DFT results

PBEsol predicts that tetragonal RuRh$_4$Al$_5$ in P4/mmm has a compression modulus of 214 GPa.

r2SCAN+rVV10 gives tetragonal AuAlSe$_2$ in P-4m2 a formation enthalpy of -0.34 eV atom⁻¹.

r2SCAN predicts that trigonal CaY$_2$Te$_3$ in P-3m1 has a volume of 30.2 Å^3/atom.

LDA gives BaSr3S4 in P4/mmm a hole eff. mass (directional harmonic avg.) of 0.478 m0, a G$_{VRH}$ of 33.60 GPa, an E$_{Hill}$ of 84.01 GPa, a stiffness matrix element C11 of 97.91 GPa and a stiffness matrix element C12 of 51.19 GPa.